First-principles data

Compound  Case  Method  Electron affinity χ [eV]
Re₃Te₂Se₂Br  2D slab, +1% biaxial strain in its plane  revTPSS  5.04